| compound | symmetry | functional | result |
|---|---|---|---|
| ordered Rb<sub>1.5</sub>Na<sub>0.5</sub>ZnH<sub>4</sub> | P-3m1, No. 164 | r2SCAN meta-GGA | hole mass (in the ab plane) 4.5 m_e; hole mass (along c) 0.69 m_e |
| BaK<sub>4</sub>F<sub>6</sub> | R-3c, No. 167 | r2SCAN meta-GGA | hole mass (in the ab plane) 8.9 m_e; hole mass (along c) 8.7 m_e |
| HfCrAgS<sub>4</sub> | Cm, No. 8 | r2SCAN meta-GGA | hole mass (at 13° from the normal to the ab plane) 0.38 m_e; hole mass (along b) 1.2 m_e; hole mass (at 13° from a) 1.8 m_e |
| YSc2IO8 | Cmmm | r2SCAN meta-GGA | hole mass (along b) 0.41 m_e; hole mass (along c) 5.2 m_e; hole mass (along a) 26 m_e |
| PuHgCl<sub>6</sub> | C2/m, No. 12 | r2SCAN+rVV10 | hole mass (along [10−1]) 0.77 m_e; hole mass (along [101]) 4.3 m_e; hole mass (along b) 20 m_e |
| OsTe<sub>2</sub>Cl<sub>12</sub> | P-1, No. 2 | r2SCAN+rVV10 | hole mass (along b) 1.6 m_e; hole mass (at 13° from the normal to the ab plane) 46 m_e |
| KPbCrCl6 | P312 | r2SCAN+U+rVV10 | hole mass (in the ab plane) 18 m_e; hole mass (along c) 14 m_e |
| Y<sub>2</sub>ErNa<sub>3</sub>S<sub>6</sub> | C2/m, No. 12 | r2SCAN meta-GGA | hole mass (along a) 0.82 m_e; hole mass (along b) 0.83 m_e; hole mass (normal to the ab plane) 2.5 m_e |
| CrBa<sub>2</sub>RbCl<sub>8</sub> | P-1, No. 2 | r2SCAN+U+rVV10 | hole mass (at 12° from b) 3.9 m_e; hole mass (at 15° from [10−1]) 20 m_e; hole mass (at 23° from [1−11]) 39 m_e |
| ScLi<sub>2</sub>Br<sub>5</sub> | Cm, No. 8 | r2SCAN+rVV10 | hole mass (at 7° from the normal to the bc plane) 2.0 m_e; hole mass (at 7° from c) 6.7 m_e; hole mass (along b) 12 m_e |
| C<sub>10</sub>H<sub>10</sub>Br<sub>2</sub>HgN<sub>6</sub>O<sub>2</sub> | P-1, No. 2 | r2SCAN+rVV10 | hole mass (at 5° from the normal to the bc plane) 0.39 m_e; hole mass (along b) 3.0 m_e |
| Au<sub>2</sub>AgF<sub>12</sub> | P-1, No. 2 | r2SCAN+rVV10 | hole mass (at 12° from the normal to the bc plane) 8.3 m_e; hole mass (at 15° from the normal to the ab plane) 15 m_e |